Calculations on CrZn15Ge16P32 (I-4) with DFT (r2SCAN) yield a volume of 20 Å³/atom.